First-principles data

According to r2SCAN, silver at the Σ27 (115)[11̄0] symmetric tilt boundary in face-centered cubic copper (one solute atom per 1.00 nm²) (remark: not checked against measurements) has a segregation energy to the free surface, referenced to a substitutional solute in bulk Cu, most favourable site on either fracture surface (negative favours segregation) of -0.80 eV.